Simulation summary

## CH3 adsorbed on Si-terminated IrSi(011) (axes b < a < c) precovered with 8.9 Cl per nm², surface cell area 1.57 nm²
rev-vdW-DF2 results
shortest bond from adsorbate C to surface Si: 1.88 Å
C-H bond length within the adsorbate: 1.10 Å

## Co/Si-terminated CoSi2(110) with adsorbed SiH3CH2CHCH2
rev-vdW-DF2 results
shortest bond from adsorbate C to surface Si: 1.92 Å
longest C-C bond length within the adsorbate: 1.54 Å
C-Si bond length within the adsorbate: 1.89 Å
longest Si-H bond length within the adsorbate: 1.50 Å

## C2H2 adsorbed on Si/Ti-terminated C54-TiSi2(131) (axes a < b < c)
rev-vdW-DF2 results
shortest bond from adsorbate C to surface Si: 1.87 Å
shortest bond from adsorbate C to surface Ti: 2.41 Å
C-H bond length within the adsorbate: 1.10 Å
C-C bond length within the adsorbate: 1.38 Å

## CH2CHCH adsorbed on Si-terminated MnP-type RhSi(011) (axes b < a < c) precovered with 10.1 Si per nm², 1.58 nm² cell
rev-vdW-DF2 results
remark: the search may have missed a lower arrangement of the layer
shortest bond from adsorbate C to surface Si: 1.92 Å
longest C-H bond length within the adsorbate: 1.11 Å
longest C-C bond length within the adsorbate: 1.54 Å

## adsorbed CH3NCH2 on Si-terminated NbSi2(10-12) carrying 5.9 pre-adsorbed C per nm², surface cell area 1.53 nm²
rev-vdW-DF2 results
remark: the surface itself rearranges; the layer rearranges into a lower form than its reference; the layer has a lower arrangement that the search missed; the search may have missed a lower arrangement of the layer; the layer is metastable
shortest bond from adsorbate C to surface Si: 1.95 Å
shortest bond from adsorbate N to surface Si: 1.81 Å
shortest bond from adsorbate N to surface Nb: 2.46 Å
C-H bond length within the adsorbate: 1.10 Å
longest C-N bond length within the adsorbate: 1.51 Å

## Si-terminated HfSi(210) slab with CHCHCHCHC adsorbed (bulk axes b < c < a)
rev-vdW-DF2 results
shortest bond from adsorbate C to surface Si: 1.89 Å
shortest bond from adsorbate C to surface Hf: 2.14 Å
shortest bond from adsorbate H to surface Hf: 2.33 Å
longest C-C bond length within the adsorbate: 1.45 Å
longest C-H bond length within the adsorbate: 1.12 Å

## Cp adsorbed on Ni-terminated δ-Ni2Si(100) (axes b < a < c) precovered with 15.3 Si per nm², surface cell area 1.05 nm²
rev-vdW-DF2 results
shortest bond from adsorbate C to surface Si: 1.94 Å
longest C-C bond length within the adsorbate: 1.58 Å